Calculations on the (001) surface of PtAu4Ag4 (I4/mmm) (8.2 Å film) with HSEsol (remark: doubtful: the k-mesh, or the interpolation on it, may be too coarse) yield a density of states N(E) averaged over approximately EF ± 0.2 eV of 0.243 states/eV per atom. Calculations on the (100) surface of CsAgCl₂ (P4/nmm) (t_film = 12.4 Å) with r2SCAN meta-GGA yield a surface energy of 0.21 J m-2.